1. oxygen diffusing along a symmetric Σ3 (112)[1-10] tilt grain boundary in BCC molybdenum: r2SCAN (remark: this method missed its lab check; the saddle lies below the minimum in this method, so it's no true barrier) activation energy in the easiest direction minus the bulk's 1.05 eV, activation energy in the easiest direction minus the bulk's, plus the segregation energy -0.58 eV